At the r2SCAN level, In diffusion along the Σ5 (210)[001] symmetric tilt grain boundary in fcc Cu (remark: this method missed its lab check) shows a segregation energy from its most stable site in bulk Cu (negative if bound) of -0.91 eV.